Ag₂MgSb (space group I4/mmm) by DFT (r2SCAN) => net magnetization 0.0 μ_B/atom
Cu₃Mo₂O₉ (space group Pnma) by r²SCAN+U => net magnetization 0.0 μ_B/atom
Al₂B₂O₇Sr (space group R32) by PBE0 => net magnetization 0.0 μ_B/atom
Al₂IrW₂ (space group I4/mmm) by DFT (r2SCAN) => net magnetization 0.0 μ_B/atom
CuGeRu₅V₃ (space group R3̄m) by DFT (r2SCAN) => net magnetization 0.0 μ_B/atom
In₄O₅W (space group I4/m) by r²SCAN+rVV10 => net magnetization 0.0 μ_B/atom
B₆MoScW (space group Pbam) by DFT (r2SCAN) => net magnetization 0.0 μ_B/atom
β′-molybdenum(VI) oxide (space group P2₁/c) by DFT (r2SCAN) => net magnetization 0.0 μ_B/atom
ZnPtO3 (space group R3c) by DFT (r2SCAN) => net magnetization 0.0 μ_B/atom
C₂HfTa₂ (space group Immm) by DFT (r2SCAN) => net magnetization 0.0 μ_B/atom
Ge₂Li₂Te₃ (space group Cm) by r²SCANh => net magnetization 0.0 μ_B/atom
Cs₇Cu₇O₁₆ (space group C2/m) by r²SCAN+U => net magnetization 0.0 μ_B/atom